Simulation summary

At the HISS+SOC level, TaRuIrRh (Pmmm) (at the lattice parameters of TaRuIrCo) shows a density of states within about 0.2 eV of the Fermi energy of 0.368 states/eV per atom and a mean carrier speed at the Fermi energy of 7.279 10⁵ m/s.
According to r2SCAN, YCuMnGe$_2$ (I-4m2) (under uniaxial strain of +1.5% in the [110] direction, other dimensions fixed) has an average nearest-neighbor distance ⟨d$_{NN}$⟩ of 2.609 Å, a shortest bond length from Y to its first coordination sphere of 3.126 Å and a maximum first-shell bond length around yttrium of 3.349 Å.
According to LAK, Na$_3$VO$_4$ (P-43m) (remark: doubtful) has a harmonic average of the effective mass of holes over crystal directions of 6.807 m0.
At the HSE06 level, Ba$_2$SrMn$_2$O$_8$ (R-3m) shows a cell volume per atom of 15.1 A^3/atom.
At the r2SCAN level, Mg$_3$Hg$_4$S$_5$Se$_2$ (R3m) shows a cell volume per atom of 25.6 A^3/atom.
At the HSE06 level, SnGe$_5$Se$_5$Te (P3m1) shows an a-axis lattice constant of 4.014 Å, a cell length c of 21.26 Å, a mass per unit volume of 5.623 g cm⁻³, an average nearest-neighbor distance ⟨d$_{NN}$⟩ of 2.702 Å, a shortest bond length from Se to its first coordination sphere of 2.656 Å and a maximum first-shell bond length around selenium of 3.121 Å.
According to SevenNet-l3i5 (machine-learned potential), CdMn2NAs (Cmcm) (remark: doubtful: it relaxed to a cell whose proportions differ from the given one's by over 8%) has a formation enthalpy of 0.01 eV per atom.
At the r2SCAN+rVV10 level, Cu$_2$InGaSe$_2$Te$_2$ (C2) ((001) in-plane biaxial strain of -3%) shows a cell volume per atom of 24.7 A^3/atom.
According to HSE06+D3(BJ), HfSe$_2$IBr (C2) has a formation enthalpy of -1.24 eV per atom.
According to OFR2, Ag$_2$CdI$_4$ (I-42m) ((100) in-plane biaxial strain of +2.4%) has a strain energy E$_s$ of 1.596 meV/atom and a direction-averaged in-plane stress σ$_{ip}$ (positive for tension) of 0.317 GPa.
According to PBEsol, AlPS$_3$Se (P1) has a low-frequency dielectric constant of 8.4.
At the LDA level, AgCd$_2$GaSe$_4$ (I-42m) shows a cell volume per atom of 25.2 A^3/atom.
According to r2SCAN, CaSnO3 (R-3) (+1% biaxial strain in the (0001) plane) has an out-of-plane strain normal to (0001) of -0.866 %.
At the r2SCAN level, CaIn2TiO6 (R3) (at 3 GPa) shows a cell volume per atom of 12.2 A^3/atom.
According to PBEsol, MgY$_2$Au (P4/mmm) has a lowest ω$_{opt}$(Γ) (< 0 if imaginary) of 75.44 cm⁻¹, a phonon-limited in-plane resistivity ρ$_{ab}$ at 300 K of 50.69 uOhm cm, a c-axis electron-phonon resistivity at 300 K of 67.96 uOhm cm, an electron-phonon coupling strength λ of 0.577 and an electronic mean free path ℓ at 300 K of 3.060 nm.
At the PBEsol level, TiAgBr$_6$ (P-1) shows a computed band gap of 0.00 eV.